First-principles data

Ta at an interstitial site in β-Si₃N₄ (charge +3, spin 1, about S6 symmetry) was studied in HSE06 hybrid DFT, where its total nitrogen spin population equals 0.30 electrons, its total silicon spin population equals 0.15 electrons and its total tantalum spin population equals 1.55 electrons.